formula; method; remark; E_c − E_F at the interface [eV]; E_F − E_v at the interface [eV]
t-ZrO₂ (101) with a MgAg (110) overlayer, fit 3; r2SCAN+rVV10 with HSE06 band edges; this method failed a lab check: a barrier's change between two metals on one substrate; 1.12; 4.58
La₂O₂Se (0001) with a Mg (0001) overlayer, fit 3; r2SCAN+rVV10 with HSE06 band edges; this method failed a lab check: a barrier's change between two metals on one substrate; 0.651; 2.61